First-principles data

## SnWS4 (No. 187)
rVV10 results
volume: 20.8 Å³/atom